Calculated properties

| Compound | Symmetry | Case | Theory | Remark | Result |
|---|---|---|---|---|---|
| monoclinic Ga8Te5SeS2 | Pm | - | rev-vdW-DF2 | - | mean atomic volume 28 Å3/atom |
| trigonal SrPt2CuSi2(10-10) | P-3m1 | 14.4 Å film | r²SCAN | - | electronic DOS in a window of about ±0.2 eV centered on the Fermi energy 0.430 states/eV per atom |
| orthorhombic NbW2MoS8 | Pmm2 | bismuth at the tungsten position (BiW) (site 2 of 2), 1 in 4 | PET-OMat-S (machine-learned potential) | doubtful: it includes the strain energy of another functional's geometry | substitution energy 5.5 eV |
| monoclinic Sr2Mg2SiSn | P21/m | - | HSE06 | - | calculated Eg 0.0 eV |